Computed values

SCAN+rVV10 gives the (010) surface of MgCu2SiSSe3 (Cm) (4.0 Å film) an ionization potential of 5.7 eV.